Simulation summary

Formula	Symmetry	System	Functional	Remark	Result
amorphous InGaZnO$_{4}$ quenched at 3 K/ps	-	In atom (bonded to 5 O and 1 H; to 5 O without the defect; 1.99 Å from the defect) at an O vacancy holding one H (charge +1; as H on metal; the missing O was bonded to 2 In and 1 Ga; nearest metals Ga at 1.8 Å, In at 2.0 Å, In at 2.4 Å, Zn at 3.2 Å and Zn at 3.3 Å)	DFT-r2SCAN	such values missed their lab check, which had only other elements; a learned potential made the glass	quadrupole coupling C_Q of ¹¹⁵In 265 MHz; field-gradient asymmetry η 0.65
the reaction HfCl2* → HfCl* + Cl* on Si-terminated HfSi(210) (axes b < c < a)	-	-	r²SCAN+rVV10//rev-vdW-DF2	the same calculation in rev-vdW-DF2 missed its lab check	activation barrier from the adsorbed reactant 1.50 eV
dititanium nitride (Ti$_{2}$N)	P4$_{2}$/mnm, #136	Mo diffusion via vacancies, Ti-substitutional, in a pair with V_Ti, rich limits at Δμ$_{i}$ = 0 or zero vacancy formation energy, whichever is reached first, without other compounds	PBEsol on r²SCAN geometries	the same calculation in r2SCAN missed its lab check; diffusion in real samples may be far faster	activation energy of diffusion with equilibrium vacancies (Ti-rich) 7.11 eV; activation energy of diffusion with equilibrium vacancies (N-rich) 4.90 eV
two-step (AB) thermal ALD of Mo on single-crystal Mo(110), A = Mo(CH$_{2}$CHCH$_{2}$)$_{4}$, B = HCHO	-	doses: 10 Pa for 2 s then 100 Pa for 10 s, with 5 s purges	a mean-field microkinetic model on optB88-vdW//rev-vdW-DF2 (worse than guessing on published processes)	this model missed its lab check; the precursor already loosens a ligand as it lands; the model has no sink for the precursor's carbon, so any that stays limits growth; saturation is unsure, as dense layers rebuild the surface; no growth of Mo, with solid C favoured; that may be false, as this functional puts deposition too far uphill	net Mo growth per cycle (100 °C) 0.00 atoms/nm²; net Mo growth per cycle (200 °C) 0.00 atoms/nm²; net Mo growth per cycle (400 °C) 0.00 atoms/nm²
interstitial H at the Σ7 (321)[-111] symmetric tilt grain boundary in CsCl-type NiAl	-	A = 0.92 nm² per solute	RPBE	not checked against measurements	Rice-Wang change in the work of separation per solute atom (negative if embrittling) (solute at its most stable site on either fracture surface) -0.70 eV
gaseous OsF	-	name: osmium monofluoride	ωB97X-D3(BJ)	-	zero-point energy 0.042 eV; harmonic wavenumber 683 cm-1
wurtzite AlN with Zn on 12.5% of the cation sites and Sn on 12.5% of the cation sites	-	stress-free, one quasi-random Al36Zn6Sn6N48 cell, single domain	DFT-HSE06	not checked against measurements	elastic constant C11 356 GPa; elastic constant C12 132 GPa; elastic constant C13 104 GPa; elastic constant C33 341 GPa; elastic constant C44 101 GPa
Li2BaMg2Ge2	R-3m	r2SCAN structure	PBEsol + Boltzmann transport with a constant mean free path	not checked against measurements	transverse orbital magnetoresistance Δρ/ρ (averaged over three axes, with field times mean free path at 100 T nm) 2.3 %; transverse orbital magnetoresistance Δρ/ρ (averaged over three axes, with field times mean free path at 1000 T nm) 98 %; longitudinal orbital magnetoresistance Δρ/ρ (averaged over three axes, with field times mean free path at 100 T nm) 0.74 %; longitudinal orbital magnetoresistance Δρ/ρ (averaged over three axes, with field times mean free path at 1000 T nm) 19 %
zinc blende AlN doped with 27.1% Sc on the cation sites	-	cell and ions relaxed to zero stress, single Al$_{35}$Sc$_{13}$N$_{48}$ SQS cell	HSE06 on r²SCAN+rVV10 geometries	not checked against measurements	highest filled level relative to the wurtzite phase's (aligned at the anions) -0.17 eV; lowest empty level relative to the wurtzite phase's (aligned at the anions) -0.81 eV
dissociation of Al(Me-amd)I* into AlI* and Me-amd* on Al/Co-terminated CoAl(110)	-	Me-amd: N,N'-dimethylacetamidinate	rev-vdW-DF2	this method missed its lab check; a bond is so stretched that an adsorbate may be little more than its pieces; the barrier may be far too high, as the path may not begin at the reactant's lowest pose	activation barrier from the adsorbed reactant 0.95 eV
amorphous SiO2 with 4.1 Si-CH3 per nm²	-	C atom (in C3H6O2; bonded to 2 H and 2 C) of reacted EtCOOH (turned into C4H9O2 (with CH3 from the slab, on Si)), coverage 0.69 per nm²	r²SCAN ΔSCF on r²SCAN+rVV10 geometries	not checked against measurements; one small patch, and a learned potential made the glass; other products may be lower	core-level C 1s binding-energy shift (relative to C bonded to 2 H and 2 C in gaseous EtCOOH) -1.47 eV; initial-state part of the C 1s shift (relative to C bonded to 2 H and 2 C in gaseous EtCOOH) -0.58 eV; final-state (screening) part of the C 1s shift (relative to C bonded to 2 H and 2 C in gaseous EtCOOH) -0.89 eV
gas-phase reaction ZnMe(NEt2) → ZnHMe + EtN=CHMe	-	-	PBE0-D3(BJ)	not checked against measurements	reaction enthalpy at 298 K 101.5 kJ/mol; reaction entropy at 298 K and 1 bar 158 J/(mol K)
O-site vacancy at the (100)-plane 180° domain wall in Pca2₁ orthorhombic Hf$_{0.5}$Zr$_{0.5}$O$_{2}$	-	same sign of tetragonal distortion in both domains, no polar-layer offset, cations layered along [001], defect of charge +2 at fractional coordinates (0.25, 0.75, 0.25) of the paraelectric parent, 3-coordinated oxygen site, wall area 51 Å² per defect, oxygen stays within its cation tetrahedron as the wall moves	LDA on r²SCAN+rVV10 geometries	not checked against measurements; depends on the cell's width	barrier for the same area of wall without the defect 0.293 eV
(010) surface of fluorinated β-Ga$_{2}$O$_{3}$, 11.6 F atoms/nm²	-	reaction Ga* + 3 F* + 2 HCOOH(g) → Ga vacancy + GaF(HCOO)2(g) + 2 HF(g) at a top Ga atom (originally bonded to 3 F and 2 O), surface area of 1.37 nm² per cell	ωB97M-V//r²SCAN+rVV10	r2SCAN+rVV10 missed its lab check on which materials etch; the surface is metastable, as it has a lower form	overall reaction energy per atom removed 4.34 eV
amorphous Al$_{2}$O$_{3}$ with 7.2 OH/nm²	-	reaction O-H* + RuO4 → O-RuO3(OH)*, A = 1.11 nm² per cell	optB88-vdW//r²SCAN+rVV10	not checked against measurements; one patch of a glass that a learned potential made; other bonds change too; the slab has a lower form	reaction energy (from the separated reactants to the adsorbed products) -0.03 eV
Si(100)-(2×1), with one H on each dimer atom	-	band of the C-H stretch of CH2 bonded to C and N (the higher in wavenumber of 2 such; 2 modes per cell) at the reacting site after the step Si-H* + Hf(NEtMe)4 → Si-Hf(NEtMe)3* + HNEtMe, 1.2 nm² cell	DFT-PBEsol	not checked against measurements; the product may have lower forms	infrared intensity (per cell, field normal to the surface) 1.0 km/mol